Computed values

[r2SCAN] low-density a-InGaZnO4 model with ρ = 5.24 g·cm⁻³, Zn atom (bonded to 4 O; to 3 O without the defect; 2.74 Å from the defect) at interstitial H (charge +1; as a hydroxyl; nearest metals In at 2.6 Å, In at 2.7 Å, In at 2.7 Å, Zn at 2.7 Å and Zn at 3.6 Å) (remark: such values missed their lab check; a learned potential made the glass): ⁶⁷Zn C_Q = 42.1 MHz, EFG asymmetry parameter η = 0.61